Crystal  Symmetry  Functional  Result
CaMgTe2  R-3m  LDA  cell volume per atom 27.9 Å³ per atom
rhombohedral Y2VCu3  R-3m  PBEsol  ΔH_f 0.01 eV atom⁻¹